Computed values

formula & case & theory & remark & result \\
\hline
O vacancy near the amorphous Al2O3/β-Ga2O3(-201) interface & 1.4 Å from interface 1 in a-Al2O3, coordinated by 3 Al & r2SCAN & one site in one model; a metastable level in HSE06; the same calculation in HSE06 missed its lab check & ε(+1/0) − E_VBM(β-Ga2O3) 2.69 eV \\
O vacancy near the amorphous SiO2/β-Ga2O3(-201) interface & 3.0 Å from interface 1 in a-SiO2, coordinated by 2 Si & HISS & one site in one model; a metastable level in HSE06; not converged with the cell's size; the same calculation in HSE06 missed its lab check & ε(+2/+1) − E_VBM(β-Ga2O3) 4.94 eV \\